TASK gives a vacant Si site near the interface between a SiO2 overlayer and Si0.5Ge0.5(001) constrained to the in-plane lattice of Si (4.9 Å deep in Si0.5Ge0.5 from interface 1, site coordinated by 2 Ge and 2 Si) (remark: one site in one model; a nearby site is lower; a lower state of another sort isn't counted; a broken-symmetry spin state; the same calculation in HSE06 missed its lab check) an energy of the 0/-1 transition level relative to the valence-band edge of Si0.5Ge0.5 of 0.03 eV.